{"compound": "substitutional indium (In_Hf) near the interface in an amorphous HfO2-on-InGa3Zn2O8 stack, both layers amorphous", "system": "distance to interface 2 = 2.2 Å, in a-HfO2, O coordination number 6", "method": "TASK", "remark": "one site in one model; shallow levels aren't counted", "stable charge with the Fermi level at the VBM of amorphous InGa3Zn2O8 [e]": 1, "stable charge with the Fermi level at the CBM of amorphous InGa3Zn2O8 [e]": -1}